BLYP+D3 run on LiCl2 in P-1, (100) slab, film 10.5 angstroms in thickness finished: ionization potential = 6.77 eV
DFT (r2SCAN) run on ScAgTe2O8 in Cmmm, (010) slab, film 3.6 angstroms in thickness finished: ionization potential = 5.61 eV
HISS+SOC run on ScIrO4 in P21/c, (010) slab, film 7.6 angstroms in thickness finished: ionization potential = 7.68 eV
DFT-PBEsol run on ScInN2 in P3m1, (11-20) slab, film 3.6 angstroms in thickness finished: ionization potential = 4.51 eV